Computed values

Formula & Case & Theory & d(In-P) of the new bond, product [Å] & d(C-Ga) of the new bond, product [Å] \\
\hline
clean GaP(001)-2×4 with mixed dimers & reaction In(CH3)3(g) → In(CH3)2* + CH3* (dissociative adsorption; In(CH3)2 goes to the P atom and CH3 to the Ga atom) at the two atoms of one dimer (bare Ga and bare P), 2.36 nm² cell & r2SCAN+rVV10 & 2.51 & 1.99 \\